DFT results

[HSE06] Al6Ni3Co2Ru(100) slab [No. 10], 18.1 Å thin film: magnetization M = 0.24 μB per atom
[MS1] PdLa4PS2 [No. 10]: calculated band gap Eg = 0.00 eV
[PBEsol] NiCo2Ge2 [P-6m2] (remark: not the ground state): lowest q = 0 optical phonon frequency ν_opt (minus sign if imaginary) = 74.89 cm-1
[r2SCAN] GaNi5Ir2 [No. 69], zinc-for-gallium substitution (ZnGa), site fraction 1/4: a-axis length = 5.175 angstrom, unit-cell parameter b = 7.124 angstrom, unit-cell parameter c = 10.27 angstrom, mean dopant-site bond length (CN = 12) = 2.567 angstrom, relative change in mean atomic volume = -0.093 %